Zn3Se2Te (I-4m2, No. 119) by r²SCAN => effective mass of electrons 0.12 m₀
Mg3ZnTi2Si2O12 (P1, No. 1) by r²SCAN (remark: doubtful) => effective mass of electrons 3.65 m₀
Lu2OS2 (P21/c, No. 14) by PBEsol (remark: doubtful) => effective mass of electrons 1.55 m₀
Na2PtS2 (Immm, No. 71) by optPBE-vdW (remark: doubtful) => effective mass of electrons 0.42 m₀
CSe2 (P42/mnm, No. 136), under 0.5 GPa pressure by r²SCAN (remark: doubtful) => effective mass of electrons 0.89 m₀
In5GaAlP7 (R3m) by PBEsol => effective mass of electrons 0.09 m₀
TiSOCl6 (P-1, No. 2), -1% (001) biaxial strain by rev-vdW-DF2 => effective mass of electrons 2.57 m₀
MgGa2Se4 (P-42m, No. 111) by r²SCAN => effective mass of electrons 0.18 m₀
Ca3In2O6 (I4/mmm) by r2SCAN+rVV10 => effective mass of electrons 0.33 m₀
Mg3Zn3Se5Te (P3m1) by mBJ => effective mass of electrons 0.23 m₀
GaS (R-3m, No. 166), +2.4% uniaxial deformation along [11-20] by rev-vdW-DF2 => effective mass of electrons 0.17 m₀
KAuCdTe2 (P2/c, No. 13) by AM05 => effective mass of electrons 0.32 m₀
Ac2HfN2S2 (I4/mmm, No. 139), under uniaxial strain of +3% in the [001] direction, other dimensions fixed by HSE06 => effective mass of electrons 0.40 m₀
chalcopyrite ZnGeP2 (I-42d, No. 122), -1.5% (110) biaxial strain, out-of-plane dimension fixed by HSE06 (remark: doubtful) => effective mass of electrons 0.33 m₀
MgCu2SiTe3S (Pc, No. 7) by TASK => effective mass of electrons 0.49 m₀
cubic GeTiO3 by PBEsol => effective mass of electrons 0.27 m₀